1. the gas-phase dissociative electron attachment e⁻ + NtBu → tBu⁻ + N, parent molecule: tert-butylnitrene: CCSD(T)//ωB97X-D3(BJ) (remark: not checked against measurements) Eth (thermochemical, 0 K) 3.00 eV
2. gas-phase dissociative electron attachment e⁻ + InMe(SH) → InMe⁻ + SH: PBE0-D3(BJ)//ωB97X-D3(BJ) (remark: not checked against measurements) Eth (thermochemical, 0 K) 1.69 eV
3. dissociative electron ionisation of isolated GaH(OH2) (products: GaH, H2O⁺, 2 e⁻): B2GP-PLYP-D3(BJ)//ωB97X-D3(BJ) (remark: not checked against measurements) Eth (thermochemical, 0 K) 12.73 eV
4. ion-pair production in the gas phase (e + TaO(NH2)3 → TaO(NH2)2⁺ + NH2⁻ + e): r2SCAN-D4//ωB97X-D3(BJ) (remark: not checked against measurements) Eth (thermochemical, 0 K) 10.84 eV
5. gas-phase dissociative ionization e⁻ + RhCp(C4H6) → RhCp + 1,3-C4H6⁺ + 2 e⁻, ligand: butadiene: ωB97M-V//ωB97X-D3(BJ) (remark: not checked against measurements) Eth (thermochemical, 0 K) 11.81 eV
6. gas-phase ion-pair formation e⁻ + SnH2(NMe2)2 → SnH(NMe2)2⁺ + H⁻ + e⁻: B2GP-PLYP-D3(BJ)//ωB97X-D3(BJ) (remark: not checked against measurements) Eth (thermochemical, 0 K) 8.59 eV
7. gas-phase reaction e + GeH2F → GeHF + H⁺ + 2e: r2SCAN-D4//ωB97X-D3(BJ) (remark: not checked against measurements) Eth (thermochemical, 0 K) 15.60 eV
8. gas-phase ion-pair formation e⁻ + MoCp(OMe)2 → MoCp(OMe)⁺ + OCH3⁻ + e⁻: PBE0-D3(BJ)//ωB97X-D3(BJ) (remark: not checked against measurements) Eth (thermochemical, 0 K) 7.55 eV